DFT results

At the DFT (PBEsol) level, the (110) surface of tetragonal Co1 Ru1 Sc1 Zr1 [P4mm] (9.0 Å thick film) shows a work function φ of 4.16 eV.

At the DFT (PBEsol) level, the (100) surface of MnZn2N3 [Cmc21] (14.1 Å film) (remark: not the ground state) shows a work function φ of 4.28 eV.